Calculated properties

amorphous SiO2 after drying, with 1.4 free OH/nm² and exposed, strained Si centers, O atom (bonded to S, and to Si of the surface) of intact adsorbed MeSO3H, coverage 0.69 per nm² by PBEsol ΔSCF on r²SCAN+rVV10 geometries (remark: its lab check passed, but had no case like this; one small patch, and a learned potential made the glass; the surface is metastable, as it has a lower form; at best metastable, as a reacted form is lower) → O 1s BE (vs. E_vac of the adsorbate-free surface, one-point calibration to experiment) 539.69 eV, binding energy offset of the oxygen 1s photoemission peak from the substrate's own peak 1.52 eV
amorphous Al2O3 with a surface fluorine density of 7.2 nm⁻², O atom (bonded to C, and to Al of the surface) of intact adsorbed HCOOH, coverage 0.90 per nm² by HSE06 ΔSCF on r²SCAN+rVV10 geometries (remark: its lab check passed, but had no case like this; one small patch, and a learned potential made the glass; the surface is metastable, as it has a lower form) → O 1s BE (vs. E_vac of the adsorbate-free surface, one-point calibration to experiment) 540.49 eV, binding energy offset of the oxygen 1s photoemission peak from the substrate's own peak 2.78 eV
hydroxyl-covered monoclinic HfO2(-111) with OH densities of 2.3 nm⁻² (terminal) and 2.3 nm⁻² (bridging), surface O atom (bonded to Hf, and to Hf of the adsorbate; accepting an H bond from O; level with the adsorbate-free surface's top heavy atom) beside the adsorbed product of the step O-H* + Hf(NEt2)4 → O-Hf(NEt2)3* + HNEt2, coverage 0.76 per nm² by HSE06 ΔSCF on r²SCAN+rVV10 geometries (remark: its lab check passed, but had no case like this; the product may have lower forms) → O 1s BE (vs. E_vac of the adsorbate-free surface, one-point calibration to experiment) 534.80 eV, binding energy offset of the oxygen 1s photoemission peak from the substrate's own peak -0.39 eV